DFT results

- gaseous Fe(CO)4(PMe3), name: tetracarbonyl(trimethylphosphine)iron: ωB97M-V//ωB97X-D3(BJ) Fe 3d share of the extra electron's orbital in the fragmented anion 50 %, C 2p share of the extra electron's orbital in the fragmented anion 26 %, O 2p share of the extra electron's orbital in the fragmented anion 16 %, share of the extra electron's orbital in the fragmented anion that lies outside the free atoms' occupied shells 4 %, root-mean-square radius of the extra electron's orbital in the fragmented anion 1.7 Å